Calculated properties

[PBEsol on r2SCAN geometries] ZnO (zinc oxide) (P6_3mc), 1/3[-12-10](10-10) slip, glide plane in the 1.87 Å interlayer gap (remark: not checked against measurements): unstable SFE with out-of-plane relaxation only = 1095 mJ/m²